Computed values

Within rSCAN, CuAlSiO<sub>4</sub> in I2<sub>1</sub>2<sub>1</sub>2<sub>1</sub>, orthorhombic (at 3 GPa) is found to have an electron band mass of 0.46 m0.